[r2SCAN+rVV10] SiBiP (Cc): occupied P 3p band center relative to the Fermi level = -3.80 eV
[r2SCAN+rVV10] C8H16Cl2S2Se (C2/c): bulk modulus = 14 GPa
[r2SCAN+rVV10] PuPbCl6 (R-3): conduction-band effective mass parallel to the ab plane = 38 mₑ, me*[001] = 23 mₑ
[r2SCAN] AlZrPt2 (P63/mmc): interband part of Im ε(ω) at a photon energy of 0.5 eV = 26, interband part of Im ε(ω) at a photon energy of 0.75 eV = 13, interband part of Im ε(ω) at a photon energy of 1 eV = 7.7, interband part of Im ε(ω) at a photon energy of 1.25 eV = 15, interband part of Im ε(ω) at a photon energy of 1.5 eV = 14, interband part of Im ε(ω) at a photon energy of 2 eV = 11